{"compound": "OH-terminated α-cristobalite SiO2(101) bearing 4.9 single Si–OH groups per square nanometer", "system": "C atom (bonded to 3 H and C; one of 6 alike) of intact adsorbed La(iPrCp)3, coverage 0.61 per nm²", "method": "r2SCAN on r2SCAN+rVV10 geometries", "C Bader charge (ground state) [e]": 0.01, "atoms-in-molecules (AIM) charge on C with the core vacancy present and its charge counted [e]": -1.10, "Bader electron gain ΔN of the adsorbate in response to core ionization (overestimates the transferred charge)": 0.05, "difference between the highest and lowest initial-state C 1s shifts of like atoms [eV]": 0.40}
{"compound": "amorphous InGaZnO4 of low density (5.53 g/cm³)", "system": "Zn atom (bonded to 4 O; 3.74 Å from the defect) at interstitial H (charge -1; as a hydroxyl; nearest metals Ga at 2.3 Å, Zn at 2.4 Å, Zn at 2.7 Å, Ga at 2.8 Å and In at 2.9 Å)", "method": "HSE06 on r2SCAN geometries", "remark": "such values missed their lab check; a learned potential made the glass; metals trap two of the electrons, and in HSE06 such forms are almost never as stable as charge +1", "zinc-67 quadrupolar coupling C_Q [MHz]": 24.2}